{"compound": "the gas-phase reaction Ga(OEt)3 → GaH(OEt)2 + MeCHO", "method": "ωB97M-V//PBE0-D3(BJ)", "remark": "not checked against measurements", "heat of reaction at 298 K (ΔH, negative if exothermic) [kJ mol⁻¹]": 99.1, "reaction Gibbs free energy at 298 K and 1 bar [kJ mol⁻¹]": 43, "reaction Gibbs free energy at 500 K and 1 bar [kJ mol⁻¹]": 2, "reaction Gibbs free energy at 700 K and 1 bar [kJ mol⁻¹]": -40}
{"compound": "gas-phase reaction BHI2 → BI + HI", "method": "optB88-vdW//PBE0-D3(BJ)", "remark": "not checked against measurements", "ΔH_rxn at 298 K [kJ mol⁻¹]": 335.3}
{"compound": "the gas-phase reaction Ru(C2H5)Cp(CO)2 + Si(NH2)4 → Ru(NH2)Cp(CO)2 + Si(NH2)3(CH2CH3)", "system": "second reactant: a molecular model of an amino group; surface modeled: silicon nitride", "method": "r2SCAN-D4//ωB97X-D3(BJ)", "remark": "not checked against measurements", "heat of reaction ΔH at 298 K [kJ mol⁻¹]": 99.2}
{"compound": "gas-phase ligand exchange Rh(acac)(cod) + BH3 → RhH(cod) + BH2OC(CH3)(CHC(CH3)(O))", "system": "acac: acetylacetonate, cod: 1,5-cyclooctadiene", "method": "r2SCAN-D4//ωB97X-D3(BJ)", "remark": "not checked against measurements", "heat of reaction ΔH at 298 K [kJ mol⁻¹]": 8.0}